Calculated properties

PBEsol gives intermetallic MnFePt3Ni3 (space group P-4m2) a DOS near E_F (about ±0.4 eV) of 0.790 states/eV per atom, a spin polarization near E_F of -10.95 % and a largest on-site spin moment of 3.565 μB. LDA gives Bi substituting for Sb in Zr5Sb3Se (space group P63/mcm) (1 in 12) a DOS near E_F (about ±0.4 eV) of 0.606 states/eV per atom. HSE12 predicts that the (001) surface of MnAl2Ge (space group Cmcm) (3.9 Å film) has a theoretical band gap E_g of 0.00 eV. N12 gives Pb_{Ga} in intermetallic MgGa3 (space group Pm-3m) (on 1 of 24 sublattice sites) (remark: doubtful: it includes the strain energy of another functional's geometry) a substitution energy of 0.80 eV.